DFT results

Calculations on H atom transfer from adsorbed MoH<sub>2</sub> to the Si-terminated (112) surface of tetragonal MoSi<sub>2</sub>, leaving MoH* with rev-vdW-DF2 (remark: the barrier may be too low, as DFT didn't follow the whole path) yield a Mo-H distance in the transition state (breaking bond) of 2.39 Å, a magnitude of the transition state's imaginary frequency (rigid slab) of 317 cm-1, a net Bader charge on the adsorbate in the transition state of -0.65 e and a zero-point correction to the forward barrier of -0.03 eV. Calculations on MoH(CO)2* dissociation to Mo(CO)2* + H* at the (110) surface of molybdenum with rev-vdW-DF2 yield a Mo-H distance in the transition state (breaking bond) of 2.82 Å, a magnitude of the transition state's imaginary frequency (rigid slab) of 305 cm-1, a net Bader charge on the adsorbate in the transition state of -2.06 e and a zero-point correction to the forward barrier of -0.04 eV. Calculations on the reaction MoH* → Mo* + H* on Si-terminated Mo3Si(110) with rev-vdW-DF2 yield a Mo-H distance in the transition state (breaking bond) of 3.60 Å, a magnitude of the transition state's imaginary frequency (rigid slab) of 290 cm-1, a net Bader charge on the adsorbate in the transition state of -0.44 e and a zero-point correction to the forward barrier of -0.04 eV. With rev-vdW-DF2, we obtain for the reaction MoH(Cp)* → Mo(Cp)* + H* on Mo/N-terminated β-Mo2N(001) a Mo-H distance in the transition state (breaking bond) of 2.90 Å, a magnitude of the transition state's imaginary frequency (rigid slab) of 326 cm-1, a net Bader charge on the adsorbate in the transition state of -0.10 e and a zero-point correction to the forward barrier of -0.04 eV. Calculations on splitting of chemisorbed MoH<sub>2</sub> into adsorbed MoH and a hydrogen adatom on Si-terminated Mo<sub>5</sub>Si<sub>3</sub>(110) with rev-vdW-DF2 yield a Mo-H distance in the transition state (breaking bond) of 2.22 Å, a magnitude of the transition state's imaginary frequency (rigid slab) of 381 cm-1, a net Bader charge on the adsorbate in the transition state of -0.49 e and a zero-point correction to the forward barrier of -0.05 eV.